First-principles data

[r2SCAN] Rh2CuSb (space group Fm-3m): average Bader volume per Rh atom = 15.9 Å3, average Bader volume per Cu atom = 10.9 Å3, average Bader volume per Sb atom = 15.8 Å3
[r2SCAN+rVV10] rhombohedral VRb3TeSe3 (space group R3m, No. 160): average Bader volume per Rb atom = 29.6 Å3, average Bader volume per V atom = 11.4 Å3, average Bader volume per Te atom = 50.8 Å3, average Bader volume per Se atom = 42.8 Å3
[r2SCAN] ScRh6GeP3 (space group P-6): average Bader volume per Sc atom = 10.6 Å3, average Bader volume per Rh atom = 15.7 Å3, average Bader volume per Ge atom = 11.9 Å3, average Bader volume per P atom = 13.9 Å3
[r2SCAN] monoclinic Ga3PdZr3 (space group C2/m, No. 12): average Bader volume per Zr atom = 16.2 Å3, average Bader volume per Pd atom = 20.6 Å3, average Bader volume per Ga atom = 20.2 Å3